Rh4As4Te3S (Cm) (on the lattice of Rh4As4Se3S) was studied in HISS (remark: doubtful), where its computed min. direct gap equals 0.690 eV.